Q: What does r²SCAN give for MgGa2Se2S2 (C2, No. 5)?
A: The volume per atom is 24 A^3/atom.

Task: estimate the r²SCAN result for ErNiZnSi2 (I-4m2, No. 119).
Answer: volume per atom 15 A^3/atom

Q: What does r2SCAN+rVV10 give for AlHf3S6 (C2/m, No. 12)?
A: The volume per atom is 20 A^3/atom.

Task: estimate the HSE06+D3 result for AlHTe (Pbca).
Answer: volume per atom 21 A^3/atom

Q: What does r2SCAN+rVV10 give for MnAl2Sb2Te (P3m1)?
A: The volume per atom is 30 A^3/atom.

Q: What does r²SCAN give for CaCu2 (P63/mmc, No. 194)?
A: The volume per atom is 17 A^3/atom.

Task: estimate the r²SCAN result for MgPdCl4 (P-1).
Answer: volume per atom 24 A^3/atom

Task: estimate the HSE06 result for Tl2Cu2SiSe4 (Ibam).
Answer: volume per atom 24 A^3/atom